Simulation summary

| crystal | symmetry | system | theory | result |
|---|---|---|---|---|
| ordered Hf0.5Zr0.5O2 | P-1, no. 2 | point defect Gd_Zr | r2SCAN with HSE06 band edges | number of unpaired non-4f electrons (q = +1) 0.00; number of unpaired non-4f electrons (q = 0) 1; number of unpaired non-4f electrons (q = -1) 0.00 |
| Pr2MoB2O9 | P-1 | Mg on Pr's site, site 2i at 0.13 0.42 0.31 | r2SCAN with HSE06 band edges | number of unpaired non-4f electrons (q = 0) 1; number of unpaired non-4f electrons (q = -1) 0.00 |